Calculated properties

Crystal & Space group & System & Theory & Distance between Cr and its closest neighboring atom at the core [Å] & Löwdin Q(Cr), core site [e] & Distance from the dislocation core center to the most stable site [Å] & Percentage excess in Voronoi volume at its preferred site in the pristine core [%] \\
\hline
Ta & Im-3m & chromium replacing tantalum at the pure edge (1/2)⟨111⟩ dislocation, 1/2⟨111⟩(110) slip system, dislocation line along ⟨112⟩, one defect every 8.0 Å along the dislocation & PBEsol & 2.42 & 0.33 & 1.2 & -3.2 \\